Task: estimate the DFT-r2SCAN result for SrY₂Ni₉ (R3̄m).
Answer: net moment 0.2 μB per atom

Task: estimate the DFT-r2SCAN result for NaEuPd₂Sn₄ (Amm2).
Answer: net moment 0.9 μB per atom